Calculated properties

cubic BNi6Y2 (No. 225), (111) facet, film 13.4 angstroms in thickness | GGA-PBEsol | work function Φ 3.9 eV
Nb3N (Pnma), (001) surface, 8.1 Å film | r2SCAN meta-GGA | work function Φ 3.5 eV
YAgOSe (R-3m), (11-20) surface, 5.9 Å film | HISS (remark: doubtful: the cells may differ in a second way, such as a distortion that only some of them made, so their differences needn't come from the stated change) | CBM depth below vacuum 2.9 eV
tetragonal AgPt9Y2 (No. 123), neutral Pt-site vacancy (VPt) (site 4 of 4), relative to the pure elements, supercell of 24 atoms | MACE-MPA-0 (machine-learned potential) | E_f 1.0 eV
monoclinic Hg7Se3Te4 (No. 8), Li at the Hg position (LiHg) (site 6 of 7), 1 in every 21 substituted | r2SCAN meta-GGA | unit-cell parameter a 7.819 Å | b 4.514 Å | unit cell dimension c 25.96 Å | mean distance between the dopant and its 4 nearest neighbours 2.688 Å | volume change per atom -1.043 %
tetragonal Ca3CuN2O (No. 123), (110) facet, film 7.4 angstroms in thickness | GGA-PBEsol | work function Φ 3.4 eV
FeGaSc4, (010) slab, ca. 12 Å thick, in the ordered crystal's own setting, outermost Sc sites occupied by Hf | r2SCAN meta-GGA | work function Φ 3.7 eV
monoclinic Fe2Pd5Pt2 (No. 12), (100) facet, film 8.2 angstroms in thickness | r2SCAN meta-GGA | DOS within ~0.2 eV of E_F 0.787 states/eV per atom | spin polarization ratio near the Fermi energy -59.55 % | largest atomic spin magnetic moment 3.462 Bohr magnetons
monoclinic ordered Sn0.2Ge0.8 (No. 8), neutral Ge-site vacancy (VGe) (site 6 of 8), 30-atom host supercell | DFT-LDA | DOS within ~0.4 eV of E_F 0.200 states/eV per atom
orthorhombic ordered TiCl1.5I1.5 (No. 38), Pb at the Ti position (PbTi), 1 in every 8 substituted | r²SCAN+D3(BJ) (remark: doubtful: the cells may differ in a second way, such as a distortion that only some of them made, so their differences needn't come from the stated change) | total spin magnetic moment of the cell 6 Bohr magnetons | largest atomic spin magnetic moment 1.014 Bohr magnetons
Mo3PbO8 (Immm) | SevenNet-l3i5 (machine-learned potential) | compression modulus 109 GPa
rhombohedral AgCoNbNi3 (No. 160) | PBEsol+DMFT | largest long-lived d-shell local moment in the paramagnetic state 0.301 Bohr magnetons | max. d-shell μ_inst 1.765 Bohr magnetons | mass enhancement factor 1.544
hexagonal ZrO (P-62m), Li substituting for Zr (3-fold site), 1 in 18 | r2SCAN meta-GGA | ΔE_sub 2.6 eV
tetragonal Al2CuNi3 (No. 123), (110) facet, film 6.1 angstroms in thickness | DFT-LDA (remark: doubtful: it includes the strain energy of another functional's geometry) | surface energy 1.9 J m-2
PbGe3STe3 (Cm) | WC | formation energy from the elements -0.2 eV/atom
monoclinic AsS2Sn6Te3 (No. 12) | r2SCAN meta-GGA | shortest interatomic distance 2.882 Å
trigonal InN6Sc4Y (No. 164), neutral H in an interstitial position (H_{i}), relative to the pure elements, supercell of 36 atoms | BEEF-vdW (remark: doubtful: it includes the strain energy of another functional's geometry) | E_f 1.1 eV
monoclinic Ca2Cu2Si (No. 15) | PET-OMat-S (machine-learned potential) | frequency of the lowest Γ-point optical mode (negative values denote imaginary frequencies) 98.23 cm^-1
trigonal Ba3LaO9Sn2 (No. 164), Ga at the Sn position (GaSn), 1 in every 4 substituted | GGA-PBEsol | DOS within ~0.4 eV of E_F 0.699 states/eV per atom
EuCd2Sb2 (P-3m1) | DFT-LDA | DOS within ~0.2 eV of E_F 0.399 states/eV per atom | spin polarization ratio near the Fermi energy 87.76 % | largest atomic spin magnetic moment 6.770 Bohr magnetons
tetragonal B2Mn2Zr (No. 139), (100) facet, film 8.4 angstroms in thickness | r2SCAN meta-GGA | net spin moment 0.9 μ_B/atom
monoclinic C3N2Ti8 (No. 12) | GGA-PBEsol | DOS within ~0.4 eV of E_F 0.465 states/eV per atom
monoclinic I6Mn2Pb (No. 12) | r²SCAN+D3(BJ) | unit-cell parameter a 18.36 Å | b 4.240 Å | unit cell dimension c 8.775 Å
tetragonal MgTe3Zn2 (No. 119), neutral F in an interstitial position (F_{i}), relative to the pure elements, supercell of 30 atoms | r²SCAN+D3(BJ)-ATM | E_f -2.9 eV